{"formula": "Zn₃MgBa₄Ge₄", "sg": "I-42m, no. 121", "xc": "r²SCAN", "lowest optical phonon at the zone centre (negative if imaginary) [cm⁻¹]": 62.48}